Formula, Space group, System, Theory, Remark, Result, measured
Co3S4, I41/amd, -, PBE, -, electronic density of states near the Fermi level (within about 0.4 eV) 0.664 states/eV per atom, -
orthorhombic TiAl3, "Cmmm, No. 65", "point defect Vac_Al^{0} (next to 10 Al and 2 Ti), 36-atom cell", r²SCAN, -, electronic density of states near the Fermi level (within about 0.4 eV) 0.486 states/eV per atom, -
MoSeTe, Pmn21, "As substituting for Te (site 1 of 2), 12.5% As", PBE+D3(BJ), -, electronic density of states near the Fermi level (within about 0.4 eV) 0.337 states/eV per atom, -
KCd13, Fm-3c, "Al substituting for Cd (12-fold site), 1 in 26", PBEsol, "doubtful: the k-mesh, or the interpolation on it, may be too coarse", electronic density of states near the Fermi level (within about 0.4 eV) 0.210 states/eV per atom, -
LiHf2Rh4In, R-3m, "neutral Rh vacancy (next to 4 Hf, 1 In, 3 Li and 6 Rh), 32-atom cell", PBEsol, -, electronic density of states near the Fermi level (within about 0.4 eV) 0.390 states/eV per atom, -
PtPdGeSi, P21/m, "Sb substituting for Ge, 1 in 8", PBE, -, electronic density of states near the Fermi level (within about 0.4 eV) 0.286 states/eV per atom, -
awaruite (Ni3Fe), -, -, PBEsol, -, electronic density of states near the Fermi level (within about 0.4 eV) 0.887 states/eV per atom; DOS spin polarization near EF -60.38 %; maximum site-projected spin moment 2.828 μB, "ordered moment = 2.97 μB (Cu3Au type, for Fe, ordered, neutron diffraction)"
alpha′-Ag3In, "Pm-3m, No. 221", "point defect Ge_In, 1 in 8", PBEsol, doubtful, electronic density of states near the Fermi level (within about 0.4 eV) 0.325 states/eV per atom, -
Sc2Pt, Pnma, -, PBE, -, electronic density of states near the Fermi level (within about 0.4 eV) 1.013 states/eV per atom, -
IrCo2Ni2Al5, R3m, "Sn substituting for Al (next to 4 Co and 4 Ni), 5% Sn", PBEsol, -, electronic density of states near the Fermi level (within about 0.4 eV) 0.557 states/eV per atom; DOS spin polarization near EF -7.64 %; total magnetic moment per cell 2.444 μB; maximum site-projected spin moment 0.427 μB, -
PtCuAl4, R-3m, -, LDA, -, electronic density of states near the Fermi level (within about 0.4 eV) 0.344 states/eV per atom, -
trigonal Zr2TiN3, "P-3m1, No. 164", -, rev-vdW-DF2, -, electronic density of states near the Fermi level (within about 0.4 eV) 0.356 states/eV per atom, -
TiCu6Al, Pmm2, -, r²SCAN, -, electronic density of states near the Fermi level (within about 0.4 eV) 0.430 states/eV per atom, -
hexagonal Ti5Ga3, "P6_3/mcm, No. 193", "point defect Zn_Ga, 8.33% Zn", PBE, -, electronic density of states near the Fermi level (within about 0.4 eV) 1.013 states/eV per atom, -
PtNiAl2, I4/mmm, "neutral Ni-on-Al antisite (site 2 of 2), 32-atom cell", PBEsol, -, electronic density of states near the Fermi level (within about 0.4 eV) 0.469 states/eV per atom, -
monoclinic CoNiCu2, "Cm, No. 8", "point defect Pt_Ni (next to 4 Co, 6 Cu and 2 Ni), 25% Pt", BLYP, -, electronic density of states near the Fermi level (within about 0.4 eV) 0.989 states/eV per atom; DOS spin polarization near EF -61.66 %; total magnetic moment per cell 7.839 μB; maximum site-projected spin moment 1.637 μB, -
Zr4Nb2CN5, P2/m, close pair, rSCAN, -, electronic density of states near the Fermi level (within about 0.4 eV) 0.331 states/eV per atom, -
ScTiN2, P4/mmm, -, PBEsol, -, electronic density of states near the Fermi level (within about 0.4 eV) 0.287 states/eV per atom, -
tetragonal CsCu4As3, "P4/mmm, No. 123", "point defect Si_As (8-fold site), 1 in 12", LDA, -, electronic density of states near the Fermi level (within about 0.4 eV) 0.476 states/eV per atom, -
cubic Co3NiSi8, "Pm-3m, No. 221", -, rSCAN, -, electronic density of states near the Fermi level (within about 0.4 eV) 0.264 states/eV per atom, -
α-ThSi2-type LaSi2, "I4_1/amd, No. 141", "point defect Ge_Si, 1 in 20", PBE, -, electronic density of states near the Fermi level (within about 0.4 eV) 0.496 states/eV per atom, -
monoclinic Hf7TiC5, "Cm, No. 8", -, PBEsol, -, electronic density of states near the Fermi level (within about 0.4 eV) 0.423 states/eV per atom; alloy formation enthalpy from the R-3m parent compounds Hf8C5 and Ti8C5 14.63 meV/atom, -
rhombohedral SnSi3CGe3, "R3m, No. 160", -, GFN1-xTB (tight binding), -, electronic density of states near the Fermi level (within about 0.4 eV) 0.151 states/eV per atom, -
monoclinic SiC, "C2, No. 5", "point defect As_C (site 2 of 3), 1 in 15", GFN1-xTB (tight binding), -, electronic density of states near the Fermi level (within about 0.4 eV) 0.105 states/eV per atom, -